DFT results

We ran hybrid DFT (HSE06) on an undercoordinated Si atom (two bonds to O, one to Si, one dangling) near the boundary between SiO2 and the (110) surface of Si0.75Ge0.25 strained to a Si substrate (1.4 Å into the amorphous SiO2 from interface 1, total charge 0, reaction: Si• + NH3 → Si-NH2 + H) (remark: one path at one site in one model; the released atom ends up bonded, not free; an end point may not be fully relaxed; the path dips below its end; not checked against measurements) and found that its relative energy of the final state (zero: separated neutral dangling bond and NH3 gas molecule) is 0.01 eV.